| crystal | symmetry | system | functional | remark | most positive thermodynamically stable charge state [e] | lower end of the stable charge-state range [e] |
|---|---|---|---|---|---|---|
| MgZn3Se4 | P-43m | La on Zn's site, an ordered alloy | DFT-HSE06 | this method missed its lab check | 1 | 0.00 |